{"formula": "Li2AgHF2", "sg": "P-3m1", "case": "-1.5% biaxial strain in the (0001) plane", "xc": "PBEsol", "lattice constant a [Å]": 2.866, "lattice constant c [Å]": 8.221, "density [g/cm³]": 4.565, "mean distance to the nearest neighbour [Å]": 2.068, "shortest distance from H to its first shell of neighbours [Å]": 2.040, "longest distance from H to its first shell of neighbours [Å]": 2.040}
{"formula": "GaHfP2F", "sg": "P-6m2", "xc": "PBEsol", "formation energy [eV per atom]": -0.98}